First-principles data

the reaction CHCHO* + O* → CHCO* + OH* on Ir(100)
functional: RPBE//rev-vdW-DF2
remark: a much lower path may exist
activation energy E_a (reference: reactants adsorbed separately): 1.16 eV

elementary reaction Al(CH3)2ClI(ads) + ZrI3(ads) → Zr(CH3)I3(ads) + Al(CH3)ClI(ads) on the Al-terminated (110) surface of ZrAl3 (D0_23)
functional: r2SCAN+rVV10//rev-vdW-DF2
remark: the same calculation in rev-vdW-DF2 missed its lab check; the barrier may be too low, as DFT didn't follow the whole path
activation energy E_a (reference: reactants adsorbed separately): 0.97 eV